First-principles data

According to DFT-HSE06, a vacancy–nitrogen defect pair (VSi–NC) in 4H-SiC (No. 186) (4H polytype, charge -2, spin 1/2, on the hexagonal site of C and the quasi-cubic site of Si, about C1 symmetry, nucleus: Si with 4 C at 1.83 to 1.90 Å, 1.83 Å from the atom with the most spin, the higher in isotropic coupling's size of 2 such) (remark: the isotropic part lacks core polarization) has a principal ²⁹Si hyperfine value (smallest in size) of 32.1 MHz, a principal ²⁹Si hyperfine value (middle in size) of 32.4 MHz and a principal ²⁹Si hyperfine value (largest in size) of 34.3 MHz.
According to DFT-HSE06, a carbon–gold defect pair (C$_\text{i}$–Au$_\text{Si}$) in diamond cubic Si (No. 227) (charge -2, spin 1/2, about Cs symmetry, nucleus: Si with 1 C at 1.86 Å, 3 Si at 2.30 to 2.49 Å and 1 Au at 2.42 Å, 1.86 Å from the atom with the most spin) (remark: the isotropic part lacks core polarization) has a principal ²⁹Si hyperfine value (smallest in size) of 31.6 MHz, a principal ²⁹Si hyperfine value (middle in size) of 33.7 MHz and a principal ²⁹Si hyperfine value (largest in size) of 33.9 MHz.